- manganese tungsten nitride Mn4WN5 in I-4: r²SCAN D_calc 6.50 g/cm^3, E_compound − E_competing phases 29 meV atom⁻¹, atomization energy per atom 5.06 eV atom⁻¹, DOS at EF 0.34 per eV per atom
- WRu3 in Pmma: r²SCAN D_calc 14.34 g/cm^3, atomization energy per atom 6.71 eV atom⁻¹, DOS at EF 0.771 per eV per atom